Computed values

We ran hybrid DFT (HSE06) on CuGaCl4 [I-4] (remark: doubtful: two programs disagree under PBEsol) and found that its cell parameter a is 5.821 Å and its lattice constant c is 10.04 Å.
When Al2 Ga1 N2 Sb1 [P21, no. 4] is calculated with hybrid DFT (HSE06), the calculated bandgap energy is 1.2 eV.
We ran hybrid DFT (HSE06) on TiMo2CN2 [P3m1] and found that its total magnetic moment per atom is 0.1 μB per atom.
When H2 Hf1 Te1 [R3m, no. 160] is calculated with HSE12s, the calculated E_g (direct) is 1.328 eV and the hole eff. mass (directional harmonic avg.) is 0.254 m0.
When Ir2 Ni1 Pt1 [I-4m2, no. 119] is calculated with hybrid DFT (HSE06), the calculated bandgap energy is 0.0 eV.
We ran TM on V1 Zn3 [Pm-3m, no. 221] and found that its density of states within about 0.2 eV of the Fermi energy is 0.484 states/eV per atom and its mean carrier speed at the Fermi energy is 3.711 10⁵ m/s.
We ran DFT-PBEsol on IrCuAl4 [R-3m] and found that its C33 is 195.5 GPa, its C44 is 47.25 GPa, its direction-averaged ω_p is 6.351 eV, its ω_p (basal plane) is 6.704 eV, its intraband plasma energy for polarisation parallel to the c axis is 5.580 eV and its directionally averaged resistivity–mean free path product is 11.20 10⁻¹⁶ Ω m².
When Al2 Ba1 Sn3 [P6/mmm, no. 191] (constrained to the BaGa2Sn3 lattice) is calculated with DFT-PBEsol, the direction-averaged ω_p is 6.736 eV, the ω_p (basal plane) is 5.690 eV, the intraband plasma energy for polarisation parallel to the c axis is 8.447 eV, the directionally averaged resistivity–mean free path product is 11.08 10⁻¹⁶ Ω m², the ρλ perpendicular to the c-axis is 14.56 10⁻¹⁶ Ω m² and the c-axis resistivity–mean free path product is 7.497 10⁻¹⁶ Ω m².
When Mg3N2 (trimagnesium dinitride) [P63/mmc, no. 194] (ε_biax = -1.5% in the (0001) plane) is calculated with DFT (r2SCAN), the volume is 12 Å^3/atom.
We ran DFT-PBEsol on Cd1 Hg1 Te4 Zn2 [Amm2, no. 38] and found that its S-wave velocity of the polycrystalline material is 1.685 km/s and its Debye temperature (elastic) is 179.0 K.
We ran DFT-PBEsol on PdRuF6 [R-3] (remark: doubtful: two programs disagree under PBEsol) and found that its density of states within about 0.2 eV of the Fermi energy is 0.759 states/eV per atom.
We ran hybrid DFT (HSE06) on La1 Na1 Se2 [P-3m1, no. 164] and found that its calculated E_g (direct) is 3.269 eV.
When Ru3 Sc2 Sn1 [Cmmm, no. 65] is calculated with DFT-PBEsol, the volume is 16 Å^3/atom.
We ran DFT (r2SCAN) on Au1 Ga1 Hf1 [F-43m, no. 216] and found that its volume is 20 Å^3/atom.
When Ar (argon) [Pm-3n, no. 223] is calculated with vdW-DF2, the calculated bandgap energy is 8.0 eV. Measurements on Ar (solid) find a band gap of 14.2 eV (between occupied and unoccupied single-particle bands).
We ran hybrid DFT (HSE06) on SrRu2Si2 [I4/mmm] and found that its B_0 is 78 GPa.
We ran hybrid DFT (HSE06) on PbBiO2F [P21/m] (-0.75% uniaxial strain along [001]) and found that its calculated bandgap energy is 3.3 eV.
We ran rSCAN on Cu3 P1 Te4 [P-43m, no. 215] and found that its volume is 26 Å^3/atom.
We ran SevenNet-l3i5 (machine-learned potential) on Ge2 Pb1 Si5 [R3m, no. 160] and found that its G_VRH is 28.35 GPa, its aggregate Young's modulus Y (VRH) is 73.96 GPa, its C11 is 107.0 GPa, its C12 is 45.36 GPa, its C13 is 41.04 GPa and its C33 is 98.98 GPa.
We ran DFT (LDA) on C1 Ge3 Hf3 Sn1 [P3m1, no. 156] (constrained to the SnPb3CGe3 lattice) and found that its calculated bandgap energy is 0.0 eV.
We ran vdW-DF3-opt2 on P2 S1 [P21/m, no. 11] and found that its calculated bandgap energy is 0.3 eV.
We ran DFT (r2SCAN) on Al2 Au1 Pt1 [Fm-3m, no. 225] (constrained to the PtPdAl2 lattice) and found that its density of states within about 0.2 eV of the Fermi energy is 0.220 states/eV per atom and its mean carrier speed at the Fermi energy is 12.30 10⁵ m/s.
When NaBaZr2O6 [P4/mmm] (on the lattice of NaBaNb2O6) is calculated with DFT-PBEsol, the density of states within about 0.2 eV of the Fermi energy is 0.707 states/eV per atom.
We ran DFT (r2SCAN) on Al4 Cu1 Ru3 [Pmmm, no. 47] and found that its crystal density is 7.490 g/cm³, its mean nearest-neighbor separation is 2.519 Å, its cell parameter a is 3.059 Å, its length of lattice vector b is 4.128 Å, its lattice constant c is 8.335 Å and its mean bond length between the Cu site and its 14 nearest neighbours is 2.741 Å.
When Ag2Ga2S3Te [C2] (+3% biaxial strain in the (001) plane, other dimensions held) is calculated with hybrid DFT (HSE06), the calculated E_g (direct) is 1.708 eV, the strain energy is 15.40 meV per atom and the mean biaxial stress (tension positive) is 3.258 GPa.
When ScTaO4 (scandium orthotantalate) [C2/c, no. 15] (ε_biax = -3.6% in the (001) plane) is calculated with DFT (r2SCAN), the calculated bandgap energy is 4.2 eV.
When Ge2 Pb1 S1 Te2 [Cm, no. 8] is calculated with DFT (r2SCAN), the calculated bandgap energy is 0.8 eV.
When HfAgZn4 [P4/mmm] is calculated with PET-MAD-S 1.6 (machine-learned potential) (remark: without LO-TO splitting), the top zone-centre optical mode is 182 cm^-1.
When Al2 Bi1 P1 [I-42d, no. 122] (under uniaxial strain of -3% in the [001] direction) is calculated with DFT-PBEsol, the strain energy is 3.819 meV per atom and the uniaxial stress (tension positive) is -1.533 GPa.
We ran hybrid DFT (HSE06) on ordered Ga0.8In0.2 [C2/m, no. 12] and found that its density of states within about 0.2 eV of the Fermi energy is 0.283 states/eV per atom.
When Rh2 Sr1 Zn1 [R-3m, no. 166] is calculated with vdW-DF-cx, the density of states within about 0.2 eV of the Fermi energy is 0.775 states/eV per atom and the mean carrier speed at the Fermi energy is 2.191 10⁵ m/s.
We ran HSE12s on Cd3BiI3 [Pm] and found that its calculated bandgap energy is 0.8 eV.